Simulation summary

trigonal NaFeO6Cl (space group P312) was studied in MACE-MPA-0+D3(BJ) (machine-learned potential) (remark: doubtful: it relaxed to a cell whose proportions differ from the given one's by over 8%), where its volume per atom equals 11.8 Å^3/atom.
Within PBEsol on HSE06 bands+SOC, MgZnO2 (space group C2/m) (-2% uniaxial strain along [010]) is found to have an orientation-averaged electron mobility at 300 K of 260.5 cm²/(V s), a longitudinal electron mobility (parallel to stress, 300 K) of 256.6 cm²/(V s) and a μn (⊥ stress, avg., 300 K) of 262.5 cm²/(V s).
Within r²SCAN+D3(BJ), Cs4Na2Li2TeSe3 (space group Fmm2) (remark: doubtful: it includes the strain energy of another functional's geometry) is found to have a formation energy of -1.32 eV/atom.
Within r²SCAN, cubic WMnNiAl (space group F-43m) (strained +3% in shear between [001] and [110]) (remark: without LO-TO splitting) is found to have a maximum zone-center phonon frequency (no LO-TO splitting) of 352 cm⁻¹.